Calculated properties

formula	symmetry	method	remark	net spin moment [μ_B/atom]
Fe2AlS4	#160	r2SCAN meta-GGA	the magnetic order is undecided	0.6
NdYSc2O6	#73	r2SCAN meta-GGA	4f moments left out	0.0